Relaxed structures from a DFT study of a neutral Sb atom on Si's site in H-covered Si(001)-2×1

They can include metastable forms, forms that only their symmetry keeps from distorting, and reference structures, such as a clean host or a free molecule. Many lattices were held, and may come from another functional. Learned potentials proposed many of the starting structures, and made any amorphous part.

A slab (48 H, 1 Sb and 223 Si atoms, net moment 1 μB), relaxed in r2SCAN+rVV10 with the first 64 atoms held:
272
Lattice="15.3748 0 0 0 15.3748 0 0 0 32.5" pbc="T T F"
H 1.133 1.922 6
H 2.711 1.922 6
H 4.977 1.922 6
H 6.554 1.922 6
H 8.82 1.922 6
H 10.398 1.922 6
H 12.664 1.922 6
H 14.242 1.922 6
H 1.133 5.766 6
H 2.711 5.766 6
H 4.977 5.766 6
H 6.554 5.766 6
H 8.82 5.766 6
H 10.398 5.766 6
H 12.664 5.766 6
H 14.242 5.766 6
H 1.133 9.609 6
H 2.711 9.609 6
H 4.977 9.609 6
H 6.554 9.609 6
H 8.82 9.609 6
H 10.398 9.609 6
H 12.664 9.609 6
H 14.242 9.609 6
H 1.133 13.453 6
H 2.711 13.453 6
H 4.977 13.453 6
H 6.554 13.453 6
H 8.82 13.453 6
H 10.398 13.453 6
H 12.664 13.453 6
H 14.242 13.453 6
Si 0 1.922 6.968
Si 3.844 1.922 6.968
Si 7.687 1.922 6.968
Si 11.531 1.922 6.968
Si 0 5.766 6.968
Si 3.844 5.766 6.968
Si 7.687 5.766 6.968
Si 11.531 5.766 6.968
Si 0 9.609 6.968
Si 3.844 9.609 6.968
Si 7.687 9.609 6.968
Si 11.531 9.609 6.968
Si 0 13.453 6.968
Si 3.844 13.453 6.968
Si 7.687 13.453 6.968
Si 11.531 13.453 6.968
Si 0 0 8.327
Si 3.844 0 8.327
Si 7.687 0 8.327
Si 11.531 0 8.327
Si 0 3.844 8.327
Si 3.844 3.844 8.327
Si 7.687 3.844 8.327
Si 11.531 3.844 8.327
Si 0 7.687 8.327
Si 3.844 7.687 8.327
Si 7.687 7.687 8.327
Si 11.531 7.687 8.327
Si 0 11.531 8.327
Si 3.844 11.531 8.327
Si 7.687 11.531 8.327
Si 11.531 11.531 8.327
Si 5.766 -0.001 9.686
Si 1.921 3.843 9.679
Si 5.765 3.843 9.685
Si 9.609 3.842 9.679
Si 13.454 3.842 9.685
Si 1.921 7.688 9.679
Si 5.765 7.69 9.685
Si 9.609 7.689 9.679
Si 13.453 7.688 9.685
Si 1.921 11.535 9.678
Si 5.766 11.534 9.685
Si 9.609 11.533 9.68
Si 13.454 11.534 9.684
Si 1.921 15.372 9.678
Si 9.609 15.373 9.68
Si 13.454 15.371 9.684
Si 1.918 1.919 11.03
Si 5.765 1.92 11.044
Si 9.61 1.92 11.034
Si 13.459 1.917 11.041
Si 1.92 5.766 11.033
Si 5.762 5.766 11.042
Si 9.611 5.765 11.031
Si 13.456 5.765 11.044
Si 1.917 9.614 11.03
Si 5.764 9.612 11.044
Si 9.609 9.611 11.034
Si 13.458 9.613 11.041
Si 1.922 13.453 11.037
Si 5.765 13.454 11.049
Si 9.609 13.453 11.037
Si 13.454 13.452 11.048
Si 0.007 1.92 12.399
Si 3.831 1.911 12.388
Si 7.694 1.917 12.396
Si 11.532 1.91 12.388
Si 0.007 5.766 12.401
Si 3.834 5.766 12.395
Si 7.693 5.766 12.39
Si 11.527 5.765 12.394
Si 0.006 9.613 12.399
Si 3.83 9.621 12.388
Si 7.693 9.616 12.396
Si 11.53 9.62 12.388
Si 0.007 13.454 12.4
Si 3.836 13.453 12.401
Si 7.694 13.453 12.4
Si 11.525 13.452 12.4
Si 3.814 3.833 13.739
Si 7.697 3.845 13.746
Si 11.539 3.832 13.737
Si 3.813 7.699 13.738
Si 7.696 7.687 13.747
Si 11.538 7.697 13.738
Si 0.011 0 13.759
Si 3.83 -0.001 13.76
Si 7.698 0 13.761
Si 0.011 3.842 13.756
Si 0.01 7.69 13.756
Si 0.01 11.533 13.76
Si 3.829 11.533 13.76
Si 7.697 11.532 13.761
Si 11.522 11.531 13.759
Si 11.524 15.372 13.759
Si 1.92 -0.001 15.143
Si 1.919 3.841 15.142
Si 5.75 3.809 15.062
Si 9.624 3.807 15.104
Si 13.456 3.839 15.096
Si 1.917 7.693 15.142
Si 5.749 7.724 15.062
Si 9.623 7.721 15.105
Si 13.455 7.692 15.096
Si 1.919 11.534 15.143
Si 5.763 11.535 15.095
Si 9.609 11.534 15.14
Si 13.453 11.534 15.097
Si 5.764 15.372 15.096
Si 9.611 15.369 15.138
Si 13.454 15.372 15.097
Si 5.598 5.768 16.33
Si 13.456 1.919 16.447
Si 9.773 5.763 16.39
Si 13.472 5.766 16.44
Si 13.454 9.612 16.447
Si 1.917 1.921 16.511
Si 5.754 1.915 16.453
Si 9.617 1.914 16.512
Si 1.902 5.767 16.506
Si 1.915 9.613 16.511
Si 5.752 9.617 16.453
Si 9.615 9.616 16.513
Si 1.918 13.454 16.514
Si 5.762 13.454 16.452
Si 9.61 13.452 16.513
Si 13.452 13.453 16.45
Si 3.868 1.917 17.843
Si 7.653 1.876 17.828
Si 11.57 1.915 17.839
Si 15.34 1.919 17.842
Sb 7.652 5.764 17.842
Si 15.34 5.765 17.848
Si 3.866 9.619 17.843
Si 11.568 9.618 17.839
Si 15.338 9.611 17.842
Si 7.65 9.652 17.828
Si 3.873 13.455 17.841
Si 7.653 13.451 17.838
Si 11.564 13.454 17.839
Si 15.339 13.452 17.842
Si 3.833 5.77 17.856
Si 11.609 5.766 17.853
Si 3.887 -0.001 19.204
Si 3.884 3.837 19.201
Si 11.587 3.834 19.197
Si 15.326 3.839 19.2
Si 3.882 7.701 19.202
Si 11.586 7.699 19.197
Si 15.323 7.691 19.201
Si 3.885 11.538 19.205
Si 7.635 11.548 19.211
Si 11.577 11.536 19.201
Si 15.322 11.531 19.202
Si 7.637 15.354 19.211
Si 11.58 15.372 19.201
Si 15.324 15.373 19.202
Si 7.639 3.676 19.323
Si 7.634 7.851 19.324
Si 1.917 0 20.463
Si 1.917 3.843 20.466
Si 9.643 3.829 20.494
Si 1.915 7.692 20.467
Si 9.641 7.703 20.494
Si 1.915 11.534 20.463
Si 9.61 11.534 20.463
Si 9.612 15.372 20.463
Si 13.45 -0.001 20.658
Si 5.728 3.827 20.698
Si 13.454 3.841 20.661
Si 5.725 7.706 20.699
Si 13.452 7.69 20.66
Si 5.756 11.535 20.662
Si 13.449 11.532 20.658
Si 5.758 15.372 20.662
Si 1.92 1.92 21.787
Si 9.621 1.904 21.806
Si 1.917 5.767 21.783
Si 9.603 5.765 21.792
Si 1.917 9.615 21.787
Si 9.619 9.627 21.806
Si 1.915 13.454 21.787
Si 9.607 13.453 21.787
Si 5.751 1.903 22.083
Si 13.451 1.919 22.058
Si 5.76 5.766 22.072
Si 13.449 5.766 22.052
Si 5.748 9.63 22.084
Si 13.45 9.613 22.057
Si 5.756 13.453 22.063
Si 13.447 13.453 22.054
Si 0.109 1.923 23.285
Si 3.716 1.914 23.304
Si 7.799 1.92 23.293
Si 11.428 1.913 23.306
Si 0.106 5.768 23.284
Si 3.718 5.766 23.292
Si 7.797 5.767 23.294
Si 11.418 5.765 23.287
Si 0.107 9.614 23.287
Si 3.714 9.618 23.304
Si 7.797 9.616 23.293
Si 11.426 9.617 23.305
Si 0.103 13.456 23.284
Si 3.72 13.452 23.292
Si 7.796 13.455 23.286
Si 11.416 13.452 23.287
Si 0.706 0 24.507
Si 0.709 3.846 24.505
Si 3.113 3.843 24.511
Si 8.405 3.843 24.508
Si 10.81 3.843 24.508
Si 0.708 7.69 24.504
Si 3.112 7.688 24.511
Si 8.405 7.692 24.507
Si 10.81 7.687 24.507
Si 0.704 11.537 24.508
Si 3.106 11.538 24.519
Si 8.406 11.537 24.51
Si 10.811 11.538 24.517
Si 3.108 15.368 24.517
Si 8.405 15.372 24.51
Si 10.811 15.367 24.517
H 0.16 0.003 25.896
H 0.168 3.849 25.896
H 3.648 3.849 25.905
H 7.867 3.849 25.901
H 11.344 3.852 25.902
H 0.167 7.689 25.896
H 3.647 7.681 25.904
H 7.868 7.69 25.9
H 11.344 7.676 25.901
H 0.158 11.537 25.897
H 3.642 11.539 25.912
H 7.864 11.54 25.902
H 11.345 11.549 25.911
H 3.644 15.364 25.911
H 7.864 15.373 25.901
H 11.344 15.353 25.911

A slab (48 H, 1 Sb and 223 Si atoms, net moment 1 μB), relaxed in r2SCAN+rVV10 with the first 64 atoms held:
272
Lattice="15.3748 0 0 0 15.3748 0 0 0 32.5" pbc="T T F"
H 1.133 1.922 6
H 2.711 1.922 6
H 4.977 1.922 6
H 6.554 1.922 6
H 8.82 1.922 6
H 10.398 1.922 6
H 12.664 1.922 6
H 14.242 1.922 6
H 1.133 5.766 6
H 2.711 5.766 6
H 4.977 5.766 6
H 6.554 5.766 6
H 8.82 5.766 6
H 10.398 5.766 6
H 12.664 5.766 6
H 14.242 5.766 6
H 1.133 9.609 6
H 2.711 9.609 6
H 4.977 9.609 6
H 6.554 9.609 6
H 8.82 9.609 6
H 10.398 9.609 6
H 12.664 9.609 6
H 14.242 9.609 6
H 1.133 13.453 6
H 2.711 13.453 6
H 4.977 13.453 6
H 6.554 13.453 6
H 8.82 13.453 6
H 10.398 13.453 6
H 12.664 13.453 6
H 14.242 13.453 6
Si 0 1.922 6.968
Si 3.844 1.922 6.968
Si 7.687 1.922 6.968
Si 11.531 1.922 6.968
Si 0 5.766 6.968
Si 3.844 5.766 6.968
Si 7.687 5.766 6.968
Si 11.531 5.766 6.968
Si 0 9.609 6.968
Si 3.844 9.609 6.968
Si 7.687 9.609 6.968
Si 11.531 9.609 6.968
Si 0 13.453 6.968
Si 3.844 13.453 6.968
Si 7.687 13.453 6.968
Si 11.531 13.453 6.968
Si 0 0 8.327
Si 3.844 0 8.327
Si 7.687 0 8.327
Si 11.531 0 8.327
Si 0 3.844 8.327
Si 3.844 3.844 8.327
Si 7.687 3.844 8.327
Si 11.531 3.844 8.327
Si 0 7.687 8.327
Si 3.844 7.687 8.327
Si 7.687 7.687 8.327
Si 11.531 7.687 8.327
Si 0 11.531 8.327
Si 3.844 11.531 8.327
Si 7.687 11.531 8.327
Si 11.531 11.531 8.327
Si 1.922 0.001 9.681
Si 5.765 0.001 9.686
Si 9.61 -0.001 9.68
Si 13.453 -0.001 9.687
Si 1.922 3.842 9.683
Si 5.761 3.828 9.678
Si 9.614 3.827 9.672
Si 13.453 3.841 9.688
Si 1.922 7.688 9.684
Si 5.767 7.688 9.684
Si 9.607 7.686 9.678
Si 13.453 7.687 9.69
Si 1.921 11.534 9.682
Si 5.76 11.547 9.677
Si 9.614 11.547 9.673
Si 13.453 11.532 9.689
Si 1.92 1.921 11.04
Si 9.613 1.916 11.044
Si 1.918 5.765 11.039
Si 5.734 5.753 11.027
Si 9.643 5.751 11.014
Si 13.457 5.763 11.05
Si 1.916 9.612 11.038
Si 5.731 9.623 11.025
Si 9.641 9.622 11.015
Si 1.92 13.455 11.04
Si 9.613 13.458 11.044
Si 5.763 1.918 11.054
Si 13.455 1.92 11.05
Si 13.456 9.609 11.05
Si 5.762 13.458 11.054
Si 13.454 13.453 11.051
Si 7.696 5.602 12.298
Si 7.69 9.774 12.297
Si 0.007 1.921 12.406
Si 3.835 1.918 12.406
Si 7.694 1.902 12.404
Si 11.529 1.916 12.406
Si 0.007 5.764 12.409
Si 3.827 5.756 12.411
Si 11.533 5.754 12.412
Si 0.005 9.612 12.409
Si 3.827 9.62 12.41
Si 11.533 9.616 12.412
Si 0.006 13.454 12.406
Si 3.833 13.458 12.405
Si 7.694 13.473 12.403
Si 11.528 13.455 12.407
Si 0.009 0 13.767
Si 3.83 0 13.769
Si 7.696 0 13.778
Si 11.523 -0.001 13.77
Si 0.011 3.842 13.766
Si 3.825 3.836 13.769
Si 7.699 3.798 13.787
Si 11.528 3.834 13.769
Si 0.01 7.688 13.763
Si 3.787 7.688 13.754
Sb 7.701 7.688 13.777
Si 11.565 7.685 13.757
Si 0.009 11.534 13.766
Si 3.824 11.54 13.769
Si 11.527 11.537 13.769
Si 7.697 11.578 13.787
Si 5.76 0.001 15.109
Si 13.453 0 15.108
Si 5.755 3.835 15.107
Si 13.458 3.84 15.11
Si 13.473 7.687 15.117
Si 5.754 11.54 15.107
Si 13.456 11.533 15.11
Si 1.918 0 15.15
Si 1.917 3.841 15.153
Si 9.621 3.836 15.153
Si 1.902 7.688 15.16
Si 5.597 7.69 15.229
Si 1.915 11.536 15.153
Si 9.619 11.538 15.153
Si 9.613 15.373 15.152
Si 9.781 7.684 15.279
Si 1.918 1.92 16.522
Si 5.761 1.918 16.464
Si 9.611 1.917 16.527
Si 13.453 1.919 16.46
Si 5.75 5.731 16.494
Si 1.918 5.762 16.522
Si 13.457 5.76 16.461
Si 1.916 9.615 16.522
Si 5.749 9.646 16.495
Si 13.456 9.614 16.461
Si 1.916 13.456 16.522
Si 5.76 13.457 16.465
Si 9.609 13.456 16.526
Si 13.452 13.454 16.46
Si 9.627 5.728 16.562
Si 9.626 9.643 16.561
Si 7.652 1.92 17.849
Si 7.651 13.452 17.849
Si 3.87 1.922 17.851
Si 11.567 1.92 17.852
Si 15.339 1.92 17.851
Si 3.857 5.756 17.87
Si 7.654 5.765 17.861
Si 11.586 5.754 17.872
Si 15.341 5.762 17.854
Si 3.857 9.623 17.87
Si 7.652 9.608 17.861
Si 11.585 9.621 17.872
Si 15.34 9.612 17.854
Si 3.869 13.456 17.851
Si 11.566 13.455 17.852
Si 15.338 13.453 17.851
Si 3.887 0.002 19.21
Si 7.636 -0.001 19.209
Si 11.578 0 19.211
Si 15.323 -0.001 19.21
Si 3.882 3.834 19.222
Si 7.637 3.837 19.213
Si 11.586 3.832 19.223
Si 15.323 3.839 19.211
Si 3.887 7.689 19.213
Si 7.637 7.686 19.218
Si 11.581 7.688 19.215
Si 15.324 7.687 19.208
Si 3.881 11.544 19.222
Si 7.636 11.535 19.213
Si 11.585 11.543 19.224
Si 15.323 11.534 19.211
Si 1.917 0.001 20.469
Si 9.606 0 20.467
Si 1.913 3.84 20.476
Si 9.608 3.842 20.47
Si 1.917 7.688 20.47
Si 9.61 7.687 20.471
Si 1.913 11.537 20.477
Si 9.608 11.532 20.47
Si 5.761 0 20.664
Si 13.451 -0.001 20.668
Si 5.761 3.842 20.668
Si 13.457 3.838 20.675
Si 5.76 7.688 20.668
Si 13.454 7.687 20.67
Si 5.761 11.533 20.668
Si 13.456 11.536 20.675
Si 1.915 1.919 21.794
Si 9.605 1.92 21.789
Si 1.916 5.766 21.79
Si 9.606 5.764 21.788
Si 1.916 9.61 21.79
Si 9.606 9.61 21.789
Si 1.915 13.458 21.794
Si 9.605 13.454 21.789
Si 5.761 1.92 22.062
Si 13.452 1.918 22.07
Si 5.761 5.764 22.062
Si 13.45 5.764 22.065
Si 5.76 9.611 22.062
Si 13.45 9.61 22.064
Si 5.761 13.455 22.062
Si 13.452 13.456 22.07
Si 0.11 1.92 23.298
Si 3.727 1.921 23.29
Si 7.796 1.922 23.288
Si 11.413 1.92 23.291
Si 0.109 5.767 23.293
Si 3.726 5.765 23.289
Si 7.796 5.766 23.287
Si 11.414 5.764 23.29
Si 0.109 9.611 23.292
Si 3.725 9.61 23.289
Si 7.796 9.61 23.288
Si 11.414 9.609 23.29
Si 0.11 13.458 23.299
Si 3.727 13.454 23.291
Si 7.795 13.455 23.289
Si 11.413 13.452 23.29
Si 0.72 0.002 24.52
Si 3.124 0 24.511
Si 8.401 0.001 24.508
Si 10.805 -0.001 24.509
Si 0.715 3.845 24.511
Si 3.12 3.844 24.508
Si 8.401 3.844 24.507
Si 10.805 3.843 24.508
Si 0.715 7.689 24.51
Si 3.119 7.687 24.508
Si 8.401 7.688 24.506
Si 10.805 7.687 24.507
Si 0.715 11.533 24.511
Si 3.12 11.531 24.508
Si 8.401 11.532 24.506
Si 10.805 11.53 24.508
H 0.186 0.002 25.914
H 3.667 0 25.902
H 7.862 0.002 25.901
H 0.18 3.848 25.904
H 3.658 3.844 25.9
H 7.863 3.846 25.899
H 11.342 3.842 25.901
H 0.179 7.69 25.903
H 3.659 7.687 25.9
H 7.863 7.689 25.898
H 11.342 7.686 25.9
H 0.18 11.531 25.904
H 3.659 11.53 25.9
H 7.863 11.533 25.899
H 11.342 11.53 25.901
H 11.343 15.372 25.902

A slab (47 H, 1 Sb and 223 Si atoms), relaxed in r2SCAN+rVV10 with the first 64 atoms held:
271
Lattice="15.3748 0 0 0 15.3748 0 0 0 32.5" pbc="T T F"
H 1.133 1.922 6
H 2.711 1.922 6
H 4.977 1.922 6
H 6.554 1.922 6
H 8.82 1.922 6
H 10.398 1.922 6
H 12.664 1.922 6
H 14.242 1.922 6
H 1.133 5.766 6
H 2.711 5.766 6
H 4.977 5.766 6
H 6.554 5.766 6
H 8.82 5.766 6
H 10.398 5.766 6
H 12.664 5.766 6
H 14.242 5.766 6
H 1.133 9.609 6
H 2.711 9.609 6
H 4.977 9.609 6
H 6.554 9.609 6
H 8.82 9.609 6
H 10.398 9.609 6
H 12.664 9.609 6
H 14.242 9.609 6
H 1.133 13.453 6
H 2.711 13.453 6
H 4.977 13.453 6
H 6.554 13.453 6
H 8.82 13.453 6
H 10.398 13.453 6
H 12.664 13.453 6
H 14.242 13.453 6
Si 0 1.922 6.968
Si 3.844 1.922 6.968
Si 7.687 1.922 6.968
Si 11.531 1.922 6.968
Si 0 5.766 6.968
Si 3.844 5.766 6.968
Si 7.687 5.766 6.968
Si 11.531 5.766 6.968
Si 0 9.609 6.968
Si 3.844 9.609 6.968
Si 7.687 9.609 6.968
Si 11.531 9.609 6.968
Si 0 13.453 6.968
Si 3.844 13.453 6.968
Si 7.687 13.453 6.968
Si 11.531 13.453 6.968
Si 0 0 8.327
Si 3.844 0 8.327
Si 7.687 0 8.327
Si 11.531 0 8.327
Si 0 3.844 8.327
Si 3.844 3.844 8.327
Si 7.687 3.844 8.327
Si 11.531 3.844 8.327
Si 0 7.687 8.327
Si 3.844 7.687 8.327
Si 7.687 7.687 8.327
Si 11.531 7.687 8.327
Si 0 11.531 8.327
Si 3.844 11.531 8.327
Si 7.687 11.531 8.327
Si 11.531 11.531 8.327
Si 1.922 0 9.68
Si 5.766 0 9.686
Si 9.609 0 9.68
Si 13.453 0 9.686
Si 1.922 3.844 9.68
Si 5.766 3.844 9.686
Si 9.609 3.844 9.68
Si 13.453 3.844 9.686
Si 1.922 7.688 9.68
Si 5.766 7.687 9.686
Si 9.609 7.688 9.68
Si 13.453 7.688 9.686
Si 1.922 11.531 9.68
Si 5.766 11.531 9.686
Si 9.609 11.532 9.68
Si 13.453 11.531 9.686
Si 1.923 1.922 11.034
Si 5.766 1.922 11.045
Si 9.61 1.922 11.034
Si 13.454 1.922 11.045
Si 1.923 5.766 11.034
Si 5.766 5.765 11.045
Si 9.61 5.766 11.034
Si 13.454 5.766 11.045
Si 1.923 9.609 11.034
Si 5.766 9.609 11.045
Si 9.61 9.61 11.034
Si 13.453 9.61 11.045
Si 1.923 13.453 11.034
Si 5.766 13.453 11.046
Si 9.61 13.453 11.034
Si 13.453 13.453 11.046
Si 0.008 1.922 12.397
Si 3.838 1.922 12.397
Si 7.695 1.922 12.397
Si 11.525 1.923 12.397
Si 0.008 5.766 12.397
Si 3.838 5.765 12.397
Si 7.695 5.766 12.397
Si 11.525 5.766 12.397
Si 0.008 9.609 12.396
Si 3.838 9.609 12.397
Si 7.695 9.609 12.397
Si 11.525 9.61 12.397
Si 0.008 13.453 12.397
Si 3.837 13.453 12.397
Si 7.695 13.453 12.397
Si 11.525 13.453 12.397
Si 0.012 0 13.755
Si 3.835 0 13.755
Si 7.7 0 13.755
Si 11.522 0.001 13.755
Si 0.013 3.844 13.755
Si 3.835 3.844 13.756
Si 7.7 3.844 13.755
Si 11.523 3.844 13.755
Si 0.013 7.687 13.755
Si 3.836 7.688 13.755
Si 7.7 7.687 13.755
Si 11.523 7.688 13.755
Si 0.012 11.53 13.755
Si 3.835 11.531 13.756
Si 7.7 11.531 13.755
Si 11.522 11.532 13.755
Si 1.924 0 15.135
Si 5.768 0 15.092
Si 9.611 0 15.136
Si 13.454 0 15.091
Si 1.924 3.844 15.136
Si 5.768 3.844 15.091
Si 9.612 3.844 15.136
Si 13.455 3.844 15.091
Si 1.925 7.688 15.136
Si 5.768 7.688 15.091
Si 9.612 7.688 15.136
Si 13.456 7.687 15.091
Si 1.923 11.531 15.136
Si 5.767 11.531 15.091
Si 9.611 11.531 15.136
Si 13.455 11.531 15.091
Si 5.769 1.923 16.44
Si 13.456 1.922 16.439
Si 5.769 5.766 16.44
Si 13.456 5.766 16.44
Si 5.769 9.61 16.441
Si 13.456 9.609 16.44
Si 5.768 13.453 16.44
Si 13.455 13.452 16.439
Si 1.925 1.922 16.503
Si 9.613 1.923 16.504
Si 1.926 5.766 16.504
Si 9.613 5.766 16.504
Si 1.925 9.609 16.504
Si 9.613 9.61 16.504
Si 1.924 13.453 16.503
Si 9.612 13.453 16.504
Si 3.88 1.923 17.829
Si 7.657 1.923 17.83
Si 11.569 1.922 17.829
Si 15.344 1.922 17.829
Si 3.881 5.766 17.83
Si 7.657 5.766 17.83
Si 11.569 5.766 17.83
Si 15.344 5.766 17.829
Si 3.881 9.609 17.83
Si 7.657 9.609 17.83
Si 11.568 9.609 17.83
Si 15.344 9.609 17.829
Si 3.88 13.453 17.829
Si 7.657 13.452 17.83
Si 11.568 13.452 17.829
Si 15.343 13.453 17.829
Si 3.893 0 19.185
Si 7.641 0 19.187
Si 11.583 0 19.185
Si 15.328 0 19.187
Si 3.895 3.844 19.188
Si 7.644 3.844 19.19
Si 11.582 3.844 19.188
Si 15.33 3.844 19.187
Si 3.894 7.688 19.189
Si 7.64 7.687 19.189
Si 11.582 7.688 19.188
Si 15.328 7.687 19.189
Si 3.894 11.531 19.188
Si 7.644 11.53 19.19
Si 11.582 11.531 19.189
Si 15.328 11.531 19.187
Si 1.924 0 20.445
Si 9.613 0 20.441
Si 1.925 3.844 20.446
Si 9.613 3.846 20.45
Si 1.924 7.688 20.446
Si 9.611 7.687 20.444
Si 1.924 11.531 20.445
Si 9.613 11.528 20.45
Si 5.765 0 20.639
Si 13.455 0 20.642
Si 5.769 3.843 20.643
Si 13.456 3.843 20.641
Si 5.767 7.688 20.646
Si 13.454 7.687 20.645
Si 5.768 11.532 20.643
Si 13.455 11.532 20.642
Si 1.924 1.922 21.765
Si 9.613 1.919 21.762
Si 1.923 5.765 21.766
Si 9.613 5.773 21.769
Si 1.923 9.61 21.766
Si 9.613 9.601 21.769
Si 1.924 13.453 21.765
Si 9.613 13.455 21.762
Si 5.766 1.919 22.037
Si 13.455 1.921 22.038
Si 5.764 5.765 22.042
Si 13.453 5.763 22.038
Si 5.764 9.61 22.042
Si 13.453 9.611 22.039
Si 5.766 13.455 22.036
Si 13.455 13.453 22.039
Si 0.115 1.922 23.265
Si 3.732 1.922 23.267
Si 7.802 1.909 23.259
Si 11.42 1.921 23.265
Si 7.806 5.743 23.254
Si 0.113 5.765 23.267
Si 3.73 5.766 23.27
Si 11.417 5.761 23.268
Si 0.113 9.61 23.267
Si 3.73 9.61 23.27
Si 7.806 9.631 23.255
Si 11.417 9.614 23.269
Si 0.114 13.453 23.266
Si 3.732 13.453 23.267
Si 7.802 13.465 23.259
Si 11.42 13.454 23.266
Si 0.721 0 24.485
Si 3.126 0 24.485
Si 8.41 0 24.484
Si 10.814 0 24.485
Si 0.721 3.843 24.485
Si 3.125 3.843 24.487
Si 8.4 3.826 24.474
Si 10.806 3.838 24.485
Si 0.718 7.687 24.485
Si 3.124 7.688 24.488
Si 10.881 7.687 24.502
Si 0.72 11.532 24.485
Si 3.125 11.533 24.486
Si 8.4 11.548 24.474
Si 10.806 11.536 24.485
Sb 8.252 7.687 24.938
H 0.183 0 25.877
H 3.662 0 25.878
H 7.869 0 25.875
H 11.351 0 25.877
H 0.183 3.842 25.878
H 3.661 3.843 25.88
H 7.858 3.839 25.864
H 11.341 3.84 25.878
H 0.18 7.687 25.878
H 3.659 7.688 25.881
H 11.519 7.687 25.853
H 0.183 11.532 25.878
H 3.661 11.533 25.88
H 7.857 11.535 25.865
H 11.341 11.535 25.879
